DFT results

Q: What does r2SCAN+rVV10 give for H2 adsorbed on amorphous HfO2 with 6.7 OH per nm² plus the O-WF5* groups left by O-H* + WF6 → O-WF5* + HF (A = 1.19 nm² per cell) (remark: one patch of a glass that a learned potential made; the precursor's own reaction is doubtful)?
A: The dipole moment change per cell upon adsorption (positive end outward = positive) is 0.04 e Å, the adsorption-energy ZPE correction is 0.08 eV and the harmonic entropy change of adsorption, ΔS_ads(250 °C, 1 bar) is -86 J/(mol K).

Q: What does transition-state theory on r2SCAN+rVV10 give for HfCl4 adsorbed on a full inhibitor layer of octylphosphonic acid (bound by OctPO3H2 → PC8H18O3* + ½ H2; 5.4 per nm²), less one molecule per cell, on clean (110) facet of W (at a gas pressure of 10 Pa, in a 1.48 nm² simulation cell) (remark: not checked against measurements; the reference layer relaxed to a lower form; with estimated vibrations)?
A: The log10 of the fractional coverage of physisorbed or chemisorbed intact molecules in equilibrium with the gas at 250 °C, not counting reactions is -9.7.

Q: What does transition-state theory on r2SCAN+rVV10 give for Co(CO)3(NO) adsorbed on bare Ru(0001) (1.01 nm² cell, gas at 10 Pa)?
A: The log10 of the fractional coverage of physisorbed or chemisorbed intact molecules in equilibrium with the gas at 250 °C, not counting reactions is 0.0.

Task: estimate the transition-state theory on rev-vdW-DF2//r2SCAN+rVV10 result for the reaction [C4H9S]* + Hf(MeCp)2Me2 → Me* + [C4H9S]Hf(MeCp)2Me (Hf(MeCp)2Me2 = dimethylbis(methylcyclopentadienyl)hafnium) at a full inhibitor layer of butanethiol (bound by BuSH → C4H9S* + ½ H2; 6.1 per nm²) on clean (111) facet of Cu (at a gas pressure of 10 Pa, in a 1.48 nm² simulation cell) (remark: not checked against measurements; a structure isn't fully relaxed; a surface atom is drawn up, over an unknown barrier; an inhibitor lifts off the surface, over an unknown barrier; from a constrained structure, not a true saddle; its electronic state is in doubt; with estimated vibrations).
Answer: common logarithm of the forward reaction rate coefficient (per second, from the adsorbed state) at 250 °C -22.7

Task: estimate the r2SCAN+rVV10 result for H2 adsorbed on a full inhibitor layer of iodoethane (bound by EtI → C2H5* + I*; 1.7 per nm²) on pristine TiN(100) (A = 1.78 nm² per cell).
Answer: dipole moment change per cell upon adsorption (positive end outward = positive) 0.03 e Å, adsorption-induced change in work function, ΔW -0.02 eV, adsorption-energy ZPE correction 0.13 eV and harmonic entropy change of adsorption, ΔS_ads(250 °C, 1 bar) -111 J/(mol K)

Q: What does HSE06-D3(BJ)//r2SCAN+rVV10 give for the reaction O-H* + Mo(MeCp)(CO)2(NO) → O-Mo(CO)2(NO)* + MeCpH (Mo(MeCp)(CO)2(NO) = dicarbonyl(methylcyclopentadienyl)(nitrosyl)molybdenum) at a full inhibitor layer of acetic acid (bound by AcOH + OH* → C2H3O2* + H2O; 3.4 per nm²) on amorphous SiO2 film surface with an areal OH density of 4.1/nm² (A = 1.45 nm² per cell) (remark: not checked against measurements; one patch of a glass that a learned potential made; the slab has a lower form)?
A: The ΔE‡ relative to the separated reactants is 1.96 eV, the barrier height measured from the adsorbed state is 2.72 eV, the ΔE‡ shift of the TS level by the inhibitor (inhibited − uninhibited, best site on each) is 1.42 eV, the reaction energy before product desorption, relative to the separated reactants is 0.39 eV and the E(separated products) − E(separated reactants) is 1.00 eV.

Q: What does transition-state theory on optB88-vdW//r2SCAN+rVV10 give for bis(ethylcyclopentadienyl)ruthenium adsorbed on (3 OH + 1 H2O) per 4 top Ga atoms on GaN(0001) (at a gas pressure of 10 Pa, in a 1.05 nm² simulation cell) (remark: not checked against measurements; the polar slab has an unscreened field; the slab has a lower form)?
A: The log10 of the fractional coverage of physisorbed or chemisorbed intact molecules in equilibrium with the gas at 250 °C, not counting reactions is -5.0.